Computed values

DFT (LDA) gives C1 Si13 (space group R3m) an electronic DOS in a window of about ±0.4 eV centered on the Fermi energy of 0.053 states/eV per atom.
DD-PBE0 predicts that RbLiWO4 (space group I-4) has a theoretical direct gap Eg,dir of 8.718 eV.
PET-MAD-S 1.6 (machine-learned potential) predicts that Cs2 K1 La3 Se3 Te3 (space group P1) has a cell volume per atom of 38.5 A^3/atom.
DFT (PBEsol) predicts that Ge1 O8 Zr3 (space group P-43m) (remark: without LO-TO splitting) has a top zone-centre optical mode of 727 1/cm.
DFT (PBEsol) predicts that Ca2 Ge1 Sn1 Zn2 (space group P-6m2) has an electronic DOS in a window of about ±0.2 eV centered on the Fermi energy of 0.194 states/eV per atom, a polycrystalline shear modulus in the Voigt-Reuss-Hill approximation of 35.26 GPa, a Young's modulus E in the Hill approximation of 84.86 GPa, an elastic tensor component C11 of 133.4 GPa, an elastic tensor component C12 of 37.06 GPa and an elastic tensor component C13 of 31.73 GPa.
HSE06+D3 predicts that Au1 C4 N3 (space group Ima2) has a theoretical band-gap energy of 3.95 eV.
hybrid DFT (HSE06) gives Ca4 Se5 Sr2 Te1 (space group C2) a theoretical band-gap energy of 2.83 eV.
DFT (PBEsol) gives Mg1 O5 Zn4 (space group I4/mmm) (+1.5% (100) biaxial strain) a cell volume per atom of 9.9 A^3/atom.
hybrid DFT (HSE06) predicts that F6 Ni1 Rh1 (space group R-3) (-1.2% (0001) biaxial strain) has a magnetic moment of 0.38 μB per atom.
HSEsol gives TiPt2Ga (space group P63/mmc) an electronic DOS in a window of about ±0.2 eV centered on the Fermi energy of 0.319 states/eV per atom.
DFT (PBEsol) predicts that MgPtZn (space group Amm2) (remark: without LO-TO splitting) has a top zone-centre optical mode of 316 1/cm.
DFT (PBEsol) gives Co3 Fe2 Mn1 (space group P2/m) a ρ_calc of 9.374 g/cm3, an average nearest-neighbour interatomic distance of 2.419 Å, a unit-cell parameter a of 4.212 Å, a cell parameter along the b axis of 2.426 Å, a lattice parameter c of 5.954 Å and a β angle of the conventional unit cell of 90.20 deg.
DFT (r2SCAN) predicts that Ga5AlP2As4 (space group R3) (+3.6% uniaxial strain along [1-100]) has a theoretical direct gap Eg,dir of 0.966 eV.
WC gives B2 Ca1 O6 Zr1 (space group R-3c) a cell volume per atom of 11.4 A^3/atom.
PET-OMAD-S (machine-learned potential) gives Mo3IrRuAl3 (space group P3m1) a compression modulus of 203 GPa.
DFT (PBEsol) predicts that Co2 Ru1 Ta2 V1 (space group C2/m) has an electronic DOS in a window of about ±0.2 eV centered on the Fermi energy of 1.040 states/eV per atom, a polycrystalline shear modulus in the Voigt-Reuss-Hill approximation of 119.5 GPa, a Young's modulus E in the Hill approximation of 311.7 GPa, an isotropic Poisson ratio (VRH) of 0.304, an aggregate compressional wave velocity VP of 5.722 km s⁻¹ and a transverse elastic wave velocity in the polycrystal of 3.035 km s⁻¹.
DFT (r2SCAN) predicts that Au1 Mg1 Se4 Zn2 (space group I-42m) (+2.4% (001) biaxial strain) has an electronic DOS in a window of about ±0.2 eV centered on the Fermi energy of 0.680 states/eV per atom, a strain energy of 4.232 meV atom⁻¹ and an average in-plane normal stress (+ tensile, − compressive) of 1.059 GPa.
DFT (r2SCAN) gives Al3 Ru2 (space group I4/mmm) a unit-cell parameter a of 3.078 Å, a lattice parameter c of 14.27 Å, a ρ_calc of 6.954 g/cm3, an average nearest-neighbour interatomic distance of 2.540 Å, a shortest center-to-vertex distance in the Al coordination polyhedron of 2.512 Å and a distance from aluminum to the furthest atom in its first coordination sphere of 3.078 Å.
DFT (PBEsol) gives Al1 Nb1 O4 (space group F-43m) a conduction-band effective mass of 2.30 m0.
DFT (PBEsol) predicts that Al4 In3 P4 Sb3 (space group R3m) has a softest optical mode frequency at q = 0 (negative if unstable) of 22.39 1/cm.
DFT (r2SCAN) gives Al3 In1 P4 (space group P-43m) a ρ_calc of 3.064 g/cm3, an average nearest-neighbour interatomic distance of 2.398 Å, a unit-cell parameter a of 5.574 Å and a P-site bond length averaged over the 4 nearest neighbours of 2.415 Å.
hybrid DFT (HSE06) predicts that Ag2ZnSiS4 (space group I-4) has a formation energy per atom of -0.61 eV per atom.
DFT (PBEsol) gives PbZrF6 (space group Fm-3m) a cell volume per atom of 22.1 A^3/atom.
PBEsol+D3(BJ) predicts that Hg3 Mg1 S2 Te2 (space group Amm2) has a cell volume per atom of 28.3 A^3/atom.